Computed values

We ran r2SCAN meta-GGA on epsilon-Ti2N (P42/mnm) and found that its elongation of the equilibrium shape is 1.07, its flatness of the equilibrium shape is 1, its share of the equilibrium shape on its main form of face is 40 %, its mean surface energy of the equilibrium shape is 2.50 J/m², its formation energy of a 5 nm particle is -1.216 eV per atom and its sphericity of the equilibrium shape is 0.95.